{"formula": "Hf2SnSe6", "sg": "P-3m1", "xc": "LDA", "remark": "doubtful: the gap is so narrow that the bands may be crossed or inverted", "theoretical VBM–CBM gap [eV]": 0.10}